{"formula": "Sc3CoIn2", "sg": "P4/mmm", "case": "-2.4% biaxial strain in the (110) plane", "xc": "PBEsol", "remark": "doubtful", "density of states within about 0.2 eV of the Fermi energy [states/eV per atom]": 0.514, "E(ε) − E(0) [meV/atom]": 12.42}
{"formula": "Ba2AgCu2", "sg": "R-3m", "xc": "HSE06", "volume per atom [Å^3/atom]": 35.0}
{"formula": "In3Al2As5", "sg": "I-4m2", "case": "on the lattice of In3Al2P5", "xc": "B3PW91", "computed band gap Eg [eV]": 2.02}
{"formula": "Ga6P3As2Sb", "sg": "Pmm2", "xc": "HSEsol", "computed smallest direct gap [eV]": 1.421, "direction-averaged hole mass mh (harmonic mean) [m0]": 0.193}
{"formula": "MgCdZn3O5", "sg": "Imm2", "xc": "HISS", "computed smallest direct gap [eV]": 3.113, "direction-averaged hole mass mh (harmonic mean) [m0]": 0.971}
{"formula": "TaCu2In", "sg": "Fm-3m", "xc": "OFR2", "volume per atom [Å^3/atom]": 15.1}
{"formula": "Cs3Au2I", "sg": "P4/mmm", "xc": "SevenNet-0 (machine-learned potential)", "Voigt–Reuss–Hill shear modulus [GPa]": 4.28, "E_Hill [GPa]": 11.06, "stiffness matrix element C11 [GPa]": 20.30, "stiffness matrix element C12 [GPa]": 3.10, "stiffness matrix element C13 [GPa]": 3.92, "stiffness matrix element C33 [GPa]": 16.97}
{"formula": "SmSb2O4Br", "sg": "P4/mmm", "xc": "MACE-MPA-0 (machine-learned potential)", "incompressibility [GPa]": 89}